First-principles data

1. cubic rhodium in Fm-3m, No. 225, decohesion at a (111) layer of tungsten atoms substituting for rhodium, 1 W per 4 primitive in-plane unit cells (planar density 4.0 × 10¹⁴ cm⁻²), electrically neutral cell, fracture plane between layers initially 2.19 Å apart: r2SCAN+rVV10 on r2SCAN geometries (remark: not checked against measurements; r2SCAN probably overstates the clean faces' magnetism) energy per unit cross-sectional area to cleave into two relaxed surfaces 5.70 J/m²